First-principles data

At the PBEsol + non-self-consistent spin-orbit coupling on rescaled r2SCAN geometries level, RhSi (space group Pnma) (remark: not checked against measurements) shows a bulk ballistic G/A along [001] (T = 300 K) of 0.236 ×10¹⁵ S/m².